First-principles data

We ran MACE-MPA-0 (machine-learned potential) on Al2CdC (P6_3/mmc) (on the lattice of GaAl2C) and found that its bulk modulus B is 134 GPa.
When MoSn3S6Se2 (C2/m) is calculated with r²SCAN, the N(E) within ~0.4 eV of EF is 0.466 states/eV per atom.
We ran HSE06 on Zn2ScPN4 (I-4) (on the lattice of Zn2GaPN4) and found that its calculated minimum direct band gap is 4.423 eV.
We ran HSE06 on AlInScAg (Pmmm) and found that its N(E) within ~0.2 eV of EF is 0.401 states/eV per atom and its average Fermi velocity is 8.323 10⁵ m/s.